Calculated properties

Compound	Space group	Method	Calculated smallest direct gap [eV]
Ge2PbS3	P-3m1	HSE	0.276